DFT results

Formula & Space group & Method & Formation energy from the elements [eV atom⁻¹] \\
\hline
In$_{2}$CaAs$_{2}$ & P6$_{3}$/mmc, hexagonal & r2SCAN+rVV10 & -0.77 \\